First-principles data

Task: estimate the DFT (r2SCAN) result for the (112) tetragonal CaCuZnGe2 surface in #119.
Answer: surface energy per unit area 0.94 J/m²

Q: What does DFT (r2SCAN) give for the (121) orthorhombic Er2Rh3Ga5 surface in #72?
A: The surface energy per unit area is 1.56 J/m².

Q: What does DFT (r2SCAN) give for the (111) tetragonal Pd5AlP surface in #123?
A: The surface energy per unit area is 1.63 J/m².

Q: What does DFT (r2SCAN) give for the (110) tetragonal CoHf2N2 surface in #139?
A: The surface energy per unit area is 1.98 J/m².